Calculated properties

With HSE06 + transition-state theory with a kT/h prefactor, we obtain for a Ge dangling bond (backed by three O) near the interface of nitrided GeO2 on Ge(001) (5.1 Å into the amorphous GeO2 from interface 1, total charge 0, reaction: Ge• + H2O → Ge-OH + H) (remark: one path at one site in one model; the released atom ends up bonded, not free; an end point may not be fully relaxed; more than one step, with one saddle converged; not checked against measurements) a log₁₀ of the forward reaction rate (s⁻¹) including zero-point energy at 125 °C of -5.9 and a log₁₀ of the forward reaction rate (s⁻¹) including zero-point energy at 400 °C of 2.0. Calculations on the •Si≡O3 defect near the interface of SiO2 on Si-strained Si0.5Ge0.5(001) (3.6 Å into the amorphous SiO2 from interface 2, total charge 0, reaction: Si-H + H2O → Si-OH + H2) with HISS + transition-state theory with a kT/h prefactor (remark: one path at one site in one model; an end point may not be fully relaxed; not checked against measurements) yield a log₁₀ of the forward reaction rate (s⁻¹) including zero-point energy at 125 °C of -6.7 and a log₁₀ of the forward reaction rate (s⁻¹) including zero-point energy at 400 °C of 1.5. Calculations on a near-interface Si-N bond in nitrided SiO2 on Si(110) (0.2 Å into the amorphous SiO2 from interface 1, total charge 0, reaction: Si-N + H2 → Si-H + H-N) with HSE06 + transition-state theory with a kT/h prefactor (remark: one path at one site in one model; may include a change elsewhere in the stack; not checked against measurements) yield a log₁₀ of the forward reaction rate (s⁻¹) including zero-point energy at 125 °C of -0.3, a log₁₀ of the forward reaction rate (s⁻¹) including zero-point energy at 400 °C of 5.3, a log10 k_−1 (k_−1 in s⁻¹, reverse step, ZPE-corrected) at 125 °C of -9.5 and a log10 k_−1 (k_−1 in s⁻¹, reverse step, ZPE-corrected) at 400 °C of -0.1.